First-principles data

LDA predicts that the (001) surface of TiMnO4 (space group P2/c) (4.9 Å film) (remark: not the ground state) has an electron affinity of 6.18 eV.